Gadolinium incorporated on the tantalum sublattice (site 1 of 2) in 6R-TaS<sub>2</sub> (sublattice concentration 1/8) was studied in rVV10, where its mean density of states in a window of roughly ±0.4 eV centred on E<sub>F</sub> equals 0.469 states/eV per atom and its spin polarization near the Fermi level equals -0.36 %.

Within DFT-r2SCAN, RaBr<sub>4</sub> in P-1 is found to have a harmonic mean of the directional hole effective masses of 1.673 m_0.